hexagonal NaTaSe2 [#194] | r2SCAN+rVV10 | net magnetization 0.0 μ_B/atom
tetragonal Tm2AgIn [#123] | r2SCAN (remark: 4f moments left out) | net magnetization 0.0 μ_B/atom